Simulation summary

When Fe on Hf's site in monoclinic HfO2 (space group P21/c) (charge -2, spin 2, about C1 symmetry, nucleus: O with 3 Hf at 2.09 to 2.15 Å, 2.45 Å from the atom with the most spin) is calculated with DD-PBE0 on HSE06 geometries, the ¹⁷O Fermi contact term is -5.02 MHz, the oxygen-17 anisotropic hyperfine constant b, defined by A∥ = a + 2b is -1.38 MHz, the e²qQ/h for ¹⁷O is 1.48 MHz and the Voronoi spin population of the atom is 0.024 electrons.
We ran r2SCAN on HSE06 geometries on the B–F complex (B_Si–F_O) in alpha-quartz SiO2 (charge -1, spin 1/2, about C1 symmetry, nucleus: O with 2 Si at 1.61 Å, 3.91 Å from the atom with the most spin) (remark: this charge is never the stable one; in a test radical the isotropic part was over 25% off the all-electron value) and found that its ¹⁷O Fermi contact term is -5.65 MHz and its oxygen-17 anisotropic hyperfine constant b, defined by A∥ = a + 2b is -0.72 MHz.
When a N-for-O substitution (N_O) in alpha-Al2O3 (charge 0, spin 1/2, about C2 symmetry, nucleus: O with 4 Al at 1.85 to 1.98 Å, 2.73 Å from the atom with the most spin, mean of 2 alike) is calculated with DD-PBE0 on HSE06 geometries, the ¹⁷O Fermi contact term is -2.22 MHz, the oxygen-17 anisotropic hyperfine constant b, defined by A∥ = a + 2b is -2.16 MHz, the e²qQ/h for ¹⁷O is 2.50 MHz and the Voronoi spin population of the atom is 0.010 electrons.
When a vacancy of O next to a vacancy of Zr in monoclinic ZrO2 (space group P21/c) (charge -3, spin 1/2, on the O site with 3 Zr at a mean 2.09 Å, about C1 symmetry, nucleus: O with 4 Zr at 2.12 to 2.28 Å, 4.93 Å from the atom with the most spin) is calculated with PBEsol on HSE06 geometries, the ¹⁷O Fermi contact term is -5.61 MHz, the oxygen-17 anisotropic hyperfine constant b, defined by A∥ = a + 2b is -1.07 MHz and the Voronoi spin population of the atom is 0.010 electrons.